According to the study of a defect in HSE06 (with r2SCAN+rVV10's lattice and size correction), Ta on Si's site in BaCdSiTe4 (Ama2) has a HSE06 tantalum donor ionization energy of 0.15 eV and a HSE06 trap depth of the deepest defect level, relative to the nearest band edge of 0.15 eV.

According to the study of a defect in HSE06 (with r2SCAN+rVV10's lattice and size correction), the point defect Ta_Ti in BaCdTiTe₄ (Ama2) has a HSE06 tantalum donor ionization energy of 0.76 eV and a HSE06 trap depth of the deepest defect level, relative to the nearest band edge of 0.76 eV.